Computed values

Q: What does r²SCAN+rVV10 give for the reaction Si-H* + PCl3 → Si-PCl2* + HCl on hydrogen-terminated silicon (110) surface with one H atom on each topmost Si (slab cell with a surface area of 1.25 nm²) (remark: not checked against measurements)?
A: The reaction energy (from the separated reactants to the adsorbed products) is -0.26 eV, the reaction energy (from the separated reactants to the separated products) is 0.00 eV and the desorption energy of the gaseous product is 0.26 eV.

Q: What does optB88-vdW//rev-vdW-DF2 give for the reaction CCCC* → 2 C2* on Mo(110) (remark: not checked against measurements)?
A: The reaction energy (each species adsorbed separately) is -1.01 eV.

Task: estimate the PBE0-D3(BJ) on r²SCAN+rVV10 geometries result for the reaction Mg-O + H2O → Mg-OH + H-O of one molecule with one Mg-O bond in non-crystalline MgSiO₃ (at one 1.97 Å bond picked for a low transition state and for a low product, with the attacked Mg bonded to 4 O, and the leaving O to 1 Si and 2 Mg at angles of 91° and 141° to the bond) (remark: the same calculation in r2SCAN+rVV10 missed its lab check on reaction energies; a learned potential made the glass; other bonds change too; the search is unsure in glasses with a metal; the attacked bond doesn't fully break).
Answer: reaction energy (from the free gas and the empty glass, negative if favourable) -1.13 eV

Task: estimate the r²SCAN+rVV10//rev-vdW-DF2 result for the reaction Ru(CH2CHCHCH2)(PhEt)* + O* → Ru(CH2CHCHCH)(PhEt)* + OH* on Ru(0001) (PhEt: ethylbenzene) (remark: this method puts whole depositions too far uphill).
Answer: reaction energy (each species adsorbed separately) -0.06 eV

Task: estimate the optB88-vdW//rev-vdW-DF2 result for the TaHBr₄* + H* -> TaBr₄* + H₂* step on the Al-terminated Al₃Ta(110) slab (remark: this method puts whole depositions too far uphill).
Answer: reaction energy (each species adsorbed separately) -0.14 eV

Task: estimate the rev-vdW-DF2//r²SCAN+rVV10 result for the reaction O-H* + MoCl5 → O-MoCl4* + HCl at a full inhibitor layer of butanoic acid (bound by nPrCOOH + OH* → C4H7O2* + H2O; 3.4 per nm²), less one molecule per cell, on amorphous SiO₂ surface bearing 4.1 OH groups per nm² (slab cell with a surface area of 1.45 nm²) (remark: not checked against measurements; one patch of a glass that a learned potential made; the separated products may be too high; the slab has a lower form).
Answer: reaction energy (from the separated reactants to the separated products) -0.53 eV

Q: What does r²SCAN+rVV10 give for the reaction OH* + PhPO3H2 → C6H6O3P* + H2O (with further changes of bonds; PhPO3H2 = phenylphosphonic acid) on amorphous HfO₂ surface bearing 6.7 OH groups per nm² (slab cell with a surface area of 1.19 nm²) (remark: not checked against measurements; one patch of a glass that a learned potential made; other bonds change too)?
A: The reaction energy (from the separated reactants to the separated products) is -2.27 eV.

Task: estimate the ωB97M-V//r²SCAN+rVV10 result for the reaction [C4H12NSi]* + Mo(MeCp)(CO)2(NO) → [C4H12NSi]Mo(MeCp)(CO)(NO)* + CO (Mo(MeCp)(CO)2(NO) = dicarbonyl(methylcyclopentadienyl)(nitrosyl)molybdenum) at a full inhibitor layer of bis(dimethylamino)dimethylsilane (bound by SiMe2(NMe2)2 + H* → SiC4H12N* + C2H7N; 1.8 per nm²), less one molecule per cell, on amorphous Al₂O₃ surface bearing 7.2 OH groups per nm² (slab cell with a surface area of 1.11 nm²) (remark: not checked against measurements; one patch of a glass that a learned potential made; the slab has a lower form).
Answer: reaction energy (from the separated reactants to the adsorbed products) 0.00 eV and reaction energy (from the separated reactants to the separated products) 0.22 eV

Q: What does rev-vdW-DF2 give for the elementary step cyclo[CH₂CH₂CHCHCH]* → CpH* + H* over Ir(111) (remark: not checked against measurements)?
A: The reaction energy (each species adsorbed separately) is -0.51 eV.

Q: What does r²SCAN+rVV10//rev-vdW-DF2 give for the SiI₃_ads → SiI₂_ads + I_ads step on the Ru/Si-terminated surface of CsCl-type RuSi(110) (remark: not checked against measurements)?
A: The reaction energy (each species adsorbed separately) is 0.16 eV.

Q: What does r²SCAN+rVV10//rev-vdW-DF2 give for AlH(CH₃)* → Al(CH₃)* + H* on the Al-terminated Al₃Ti(110) surface (remark: this method puts whole depositions too far uphill)?
A: The reaction energy (each species adsorbed separately) is 0.04 eV.

Task: estimate the rev-vdW-DF2 result for the elementary step SiCl₃CH₂CHCH₂* → SiCl₂CH₂CHCH₂* + Cl* on the Si-terminated (011) surface of PtSi (axes b < a < c) (remark: not checked against measurements).
Answer: reaction energy (each species adsorbed separately) -1.04 eV

Task: estimate the rev-vdW-DF2 on r²SCAN+rVV10 geometries result for the reaction Si-O + H2 → Si-H + H-O of one molecule with one Si-O bond in amorphous Si₃₆O₇₅H₆ cell representing SiO₂ with one OH per six silicon atoms (for one 1.64 Å Si–O bond chosen for its low-energy transition state, attacked Si coordinated by 4 O, leaving O by 2 Si, Si–O–Si angle 120°) (remark: the same calculation in r2SCAN+rVV10 missed its lab check on reaction energies; the glass is a bond-switching model).
Answer: reaction energy (from the free gas and the empty glass, negative if favourable) 0.74 eV

Q: What does rev-vdW-DF2 give for the elementary step AlHI₂* → AlHI* + I* at the Al/Co-terminated (110) surface of CoAl (remark: this method puts whole depositions too far uphill; an adsorbate has partly split)?
A: The reaction energy (each species adsorbed separately) is -0.42 eV.

Q: What does HSE06-D3(BJ)//r²SCAN+rVV10 give for the reaction OH* + EtOH → OEt* + H2O (EtOH = ethanol) on monoclinic ZrO₂(1̄11), hydroxylated (4.5 bridging OH per nm²) (slab cell with a surface area of 1.33 nm²) (remark: not checked against measurements)?
A: The reaction energy (from the separated reactants to the adsorbed products) is -1.46 eV, the reaction energy (from the separated reactants to the separated products) is -0.19 eV and the desorption energy of the gaseous product is 1.27 eV.

Task: estimate the RPBE//rev-vdW-DF2 result for *ZnCl₂ → *ZnCl + *Cl over Ni(111) (remark: this method puts whole depositions too far uphill).
Answer: reaction energy (each species adsorbed separately) -0.67 eV